| crystal | theory | remark | log10 of the desorption rate constant in s⁻¹ (200 °C) | log10 of the desorption rate constant in s⁻¹ (300 °C) | log10 of the desorption rate constant in s⁻¹ (400 °C) |
|---|---|---|---|---|---|
| AlI* on Al-terminated θ-CuAl2(001) | detailed balance with unit sticking on optB88-vdW//rev-vdW-DF2 | the same calculation in rev-vdW-DF2 missed its lab check on binding energies | -3.1 | 0.2 | 2.5 |
| Ir(CH2CHCH2)(CO)3* on Al/Ir-terminated IrAl(110) | detailed balance with unit sticking on optB88-vdW//rev-vdW-DF2 | the same calculation in rev-vdW-DF2 missed its lab check on binding energies; some starts fell apart, so it may be short-lived | -16.7 | -10.3 | -5.9 |
| cyclo[C(CH2CH3)CH2CH2CH2CH2CH] surface species on ruthenium (10-11) | detailed balance with unit sticking on r2SCAN+rVV10//rev-vdW-DF2 | the same calculation in rev-vdW-DF2 missed its lab check on binding energies | -3.7 | 0.1 | 2.7 |
| SiO adsorbed on Mo(321) | detailed balance with unit sticking on optB88-vdW//rev-vdW-DF2 | the same calculation in rev-vdW-DF2 missed its lab check on binding energies | -28.7 | -20.8 | -15.3 |